crystal; space group; theory; remark; Debye characteristic temperature from elastic data [K]
triclinic IrNiTa₁₀; P1̄, no. 2; PET-OMat-S (machine-learned potential); -; 256.0
Cu3TaS3Te; R3m; DFT (PBEsol); -; 263.7
TaRh2B4; Immm; DFT (PBEsol); -; 623.2
tetragonal Al₂Co₅FeV₄; I4/mmm, no. 139; MACE-MPA-0 (machine-learned potential); doubtful: it relaxed to a cell whose proportions differ from the given one's by over 8%; 455.2
trigonal HgBe₃S₃Se; P3m1, no. 156; BLYP+U; -; 369.3
rhombohedral CuNO₃; R3̄c, no. 167; HSEsol; -; 278.8
rhombohedral CdSiCl₆; R3̄, no. 148; SG4; -; 260.8
Ba2La2Ag2SeS5; Cm; DFT (PBEsol); -; 236.5